Computed values

additional ruthenium atom in an amorphous SiOCN matrix containing 11% hydrogen, q = 0 e, averaged over the simulation cells / PBEsol on r²SCAN geometries (remark: not checked against measurements; the glass is a bond-switching model; a saddle is unconfirmed; an electronic state is unsure; a lower path may be missing) / barrier to diffuse 10 Å from its lowest-energy site 2.35 eV
β-Si3N4(0001) functionalized with NH2 at 6.0/nm² and NH at 6.0/nm², band of the rock of NH2 bonded to Hf (one mode per cell) at the reacting site after the step N-HfCl2(NH2)* + NH3 → N-HfCl(NH2)2* + HCl (earlier: HfCl4 binds at N-H and loses Cl as HCl, then NH3 replaces the grafted group's Cl with NH2, releasing HCl), computational cell 1.5 nm² in area / r²SCAN+rVV10 (remark: such values missed their lab check in r2SCAN+rVV10; the product may have lower forms; less sure, as it couples to atoms that were held) / harmonic vibrational frequency 646 cm^-1 / harmonic wavenumber ν̃ of the deuterated analogue (D instead of H) 482 cm^-1
hydroxylated hexagonal La2O3(0001) (10.0 OH/nm²), O atom (bonded to Mo, and to La of the surface) of intact adsorbed MoO2Cl2, θ = 0.83 nm⁻² / PBEsol ΔSCF on r²SCAN+rVV10 geometries (remark: its lab check passed, but had no case like this; one of several forms of this termination; the surface is metastable, as it has a lower form; partly dissociated, with a bond stretched by over 18%; a bond of the surface opens; a little less sure, as it converged slowly) / O 1s binding energy (referenced to the vacuum level of the adsorbate-free surface, calibrated to one measured line) 534.26 eV
sinoite (Si2N2O), complex of a H interstitial and N on the O site, global-minimum configuration found for each charge state / DD-r²SCAN (remark: the supercell may bias an open shell's anisotropy; not checked against measurements) / lowest eigenvalue of the elastic dipole tensor in charge state +1, with the Fermi level at the VBM (positive for lattice expansion) -1.6 eV / intermediate principal value of the elastic dipole tensor (positive = expansive) for charge state +1, Fermi level at the VBM -1.2 eV / P1 in the +1 charge state for EF = Ev (elastic dipole principal values ordered P1 ≥ P2 ≥ P3, positive for dilatation of the crystal) 0.3 eV